DFT results

| Compound | Method | Lowest zone-center optical phonon frequency (negative if imaginary) [cm⁻¹] |
|---|---|---|
| CrB-type nickel monoboride | PBEsol | 207.8 |